Task: estimate the DD-RSH-CAM result for Be$_{Mo}$ in 2H-moly disulfide.
Answer: distance from the Be atom to its nearest neighbour, S (charge 0) 2.02 Å, displacement of the Be atom from the lattice site (charge 0) 0.80 Å, distance from the Be atom to its nearest neighbour, S (charge -1) 2.02 Å, displacement of the Be atom from the lattice site (charge -1) 0.81 Å, distance from the Be atom to its nearest neighbour, S (charge -2) 2.03 Å and displacement of the Be atom from the lattice site (charge -2) 0.74 Å